Computed values

substitutional Zn on an Al site near the amorphous Al2O3/amorphous InGa3Zn2O8 interface (0.2 Å into the amorphous InGa3Zn2O8 from interface 1, at a site bonded to 5 O) was studied in hybrid DFT (HSE06) (remark: one site in one model; involves a charge at which the stack's own anions bond to each other; this method missed its lab check), where its +1/-1 trap level above the valence band edge of amorphous InGa3Zn2O8 equals 1.04 eV, its conduction band minimum of amorphous InGa3Zn2O8 minus the (+1/-1) charge transition level equals 1.82 eV, its +1/-1 trap level above the valence band edge of amorphous Al2O3 equals 0.78 eV and its conduction band minimum of amorphous Al2O3 minus the (+1/-1) charge transition level equals 4.66 eV.